First-principles data

formula  space group  case  method  remark  result
cubic Y2O3  Ia-3  Zn on Y's site, on the Y site with 6 O neighbours at a mean 2.28 Å, net spin 0 μB at charge -1 and 1 μB at charge -2  HISS  it has rearranged away from the named sites; one charge is never the lowest (negative U); such values missed their lab check  vertical photoionisation energy for electron release from charge state -2 1.98 eV
hexagonal La2O3  P-3m1, trigonal  oxygen interstitial, spin magnetic moments of 0 and 1 μB in charge states 0 and -1, respectively, metastable in charge state -1  hybrid DFT (HSE06)  one charge is never the lowest (negative U); such energies were too low in their lab check  vertical photoionisation energy for electron release from charge state -1 1.30 eV